Simulation summary

crystal  symmetry  functional  result  experiment
C14H12O10Pb2S2  P21/c  r2SCAN+rVV10  calculated least direct gap with spin-orbit coupling 3.20 eV  -
CoRh6Ga  C2/m  r2SCAN  nearest neighbours (Rh–Rh) 2.63 Å; nearest neighbours (Co–Rh) 2.65 Å; nearest neighbours (Rh–Ga) 2.67 Å  -
In2GeS4  C2/m  r2SCAN shifted to the HSE06 gap  refractive index at 589 nm (at 14° from c) 3.33; refractive index at 589 nm (along b) 3.59; refractive index at 589 nm (at 39° from a) 4.06  -
Ti3Rh2Zn  P4/mmm  r2SCAN  nearest neighbours (Ti–Rh) 2.66 Å; nearest neighbours (Ti–Zn) 2.71 Å  -
PrPd2As2  I4/mmm  r2SCAN  states at the Fermi level per eV per atom of its element (Pr 5d) 0.35; states at the Fermi level per eV per atom of its element (Pd 4d) 0.21; states at the Fermi level per eV per atom of its element (As 4s) 0.035; states at the Fermi level per eV per atom of its element (As 4p) 0.24  -
Ba(OH)I (barium hydroxide iodide)  Pnma  r2SCAN shifted to the HSE06 gap with spin–orbit coupling  refractive index at 589 nm (along a) 1.91; refractive index at 589 nm (along b) 1.94; refractive index at 589 nm (along c) 1.90  -
Sr5In2Al3Sn  P-6m2  r2SCAN  electrons per atom (filled shells, In 5s) 1.4; band centre from the Fermi level (filled shells, In 5s) -5.24 eV; electrons per atom (filled shells, In 5p) 2.9; band centre from the Fermi level (filled shells, In 5p) -1.80 eV; electrons per atom (filled shells, Al 3p) 2.5; band centre from the Fermi level (filled shells, Al 3p) -2.65 eV  -
davanite (K2TiSi6O15)  -  r2SCAN  electron density of states mass 17 m_e; effective density of conduction states at 300 K 1.8e+21 per cm³; distance to the next conduction band 0.04 eV; hole mass 5.1 m_e; hole density of states mass 6.8 m_e; effective density of valence states at 300 K 4.4e+20 per cm³  -
Mg2GaAl  P4/mmm  r2SCAN  interband ε2 (3 eV) 9.2; interband ε2 (5 eV) 1.6  -
K5Pb3As3  Pnma  r2SCAN with spin–orbit coupling  valence spin splitting 0.00 meV; valence spin splitting coefficient α 0.00 eV Å; conduction spin splitting 0.00 meV; conduction spin splitting coefficient α 0.00 eV Å  -
SrGa2Se4 (strontium selenogallate)  I422  r2SCAN+rVV10 shifted to the HSE06 gap  refractive index at long wavelengths 2.43; electronic permittivity 5.90; refractive index at 589 nm 2.57; birefringence at long wavelengths 0.199; birefringence at 589 nm 0.237; Abbe number 14  -
SrLaGa2  P21/m  r2SCAN  plasma frequency 1.91 eV; rms Fermi velocity 2.97 ×10⁵ m/s; resistivity times mean free path 42.1 ×10⁻¹⁶ Ω m²; lowest plasma frequency 1.33 eV; highest plasma frequency 2.44 eV; resistivity times mean free path along best axis 27.2 ×10⁻¹⁶ Ω m²  -
La5Co2Al3  Cmcm  r2SCAN  states at the Fermi level per eV per atom of its element (La 5d) 0.81; states at the Fermi level per eV per atom of its element (La 4f) 0.11; states at the Fermi level per eV per atom of its element (Co 3d) 0.87; states at the Fermi level per eV per atom of its element (Al 3p) 0.60  -
NaLiBe2F6  C2/c  HSE06  calculated least direct gap 10.01 eV; calculated band gap with spin-orbit coupling 9.98 eV  -
V2CoNiIr2Al2  P-4m2  r2SCAN  electrons per atom (filled shells, V 3d) 3.9; band centre from the Fermi level (filled shells, V 3d) -2.64 eV; electrons per atom (filled shells, Co 3d) 7.8; band centre from the Fermi level (filled shells, Co 3d) -2.56 eV; electrons per atom (filled shells, Ni 3d) 8.8; band centre from the Fermi level (filled shells, Ni 3d) -2.64 eV  -
Pt4GaAl3  R3  r2SCAN  bulk modulus 203 GPa  -
HgPdF4  P21/c  HSE06  calculated band gap 2.51 eV  -
Ti3Fe4Al  P4/mmm  r2SCAN  states at the Fermi level 0.35 per eV per atom  -
TaN  P-62m  HSE06  calculated band gap with spin-orbit coupling 0.00 eV  band gap 0 eV (ε, hexagonal, a metal, no gap)
C4H5CoN9  P21/c  r2SCAN+rVV10  hole mass (at 5° from a) 25 m_e  -
Sc6CrS8  I4/mmm  r2SCAN  net magnetic moment 0.26 μB per atom  -
TlCuCoCl6  P1  r2SCAN+U+rVV10  distance to the next valence band of its spin 0.15 eV  -
Dy2Mn3Cu9P7  P-6  r2SCAN  states at the Fermi level 0.065 per eV per atom  -
YbZn2As2  P-3m1  r2SCAN  field gradient Vzz (Zn) 0.52 ×10²¹ V/m²; field gradient's asymmetry (Zn) 0.00; quadrupole coupling size (Zn) 1.54 MHz; highest NQR line (Zn) 0.463 MHz; field gradient Vzz (As) -2.01 ×10²¹ V/m²; field gradient's asymmetry (As) 0.00  -